| Formula | Space group | Theory | Remark | Result |
|---|---|---|---|---|
| MnAl6 | Cmcm | PBEsol+DMFT at 600 K with a fixed double counting | - | proportion of states on the magnetic ions at the poorer edge of the DMFT band gap, defined as 0 if the gap is absent or set by a broad band 0.00 % |
| monoclinic Nb5Co4Ge | No. 12 | r²SCAN | the magnetic order is undecided | net magnetic moment μ 0.91 μB/atom |
| La3B2 | P4/mbm | r²SCAN | - | ΔH_f -0.28 eV/atom |
| triclinic BaAu2NbS4 | No. 2 | r²SCAN | - | ΔH_f -1.04 eV/atom |